{"compound": "IrI3", "space_group": "C2/m", "method": "r2SCAN+rVV10", "average distance between I and its 2 nearest neighbours [Å]": 2.671}
{"compound": "PtIBrCl", "space_group": "C2", "method": "r2SCAN", "average distance between I and its 2 nearest neighbours [Å]": 2.722, "average distance between Cl and its 2 nearest neighbours [Å]": 2.640}